First-principles data

* reaction Rh(EtCp)(CO)2(g) + 16 H2O(g) → Rh(s) + 9 CO2(g) + 41/2 H2(g): CCSD(T) with measured sublimation enthalpies reaction enthalpy at 298 K 6.20 eV
* reaction Ru(Me-amd)2(CO)2(g) + 8 O3(g) → Ru(s) + 4 CO2(g) + 4 HCN(g) + 2 CO(g) + 7 H2(g) + 8 O2(g), Me-amd: N,N'-dimethylacetamidinate: ωB97M(2) with measured sublimation enthalpies (remark: the same calculation in ωB97M-V missed its lab check) reaction enthalpy at 298 K -24.40 eV
* the reaction MoOCl4(g) + 2 CH3OH(g) → Mo(s) + 2 HCHO(g) + 1/2 O2(g) + 4 HCl(g): ωB97M-V with measured sublimation enthalpies (remark: this method missed its lab check) reaction enthalpy at 298 K 3.21 eV
* the reaction Ir(C2H4)2(acac)(g) + 47/2 H2O2(g) → Ir(s) + 9 CO2(g) + 31 H2O(g), acac: acetylacetonate: CCSD(T) with measured sublimation enthalpies reaction enthalpy at 298 K -78.97 eV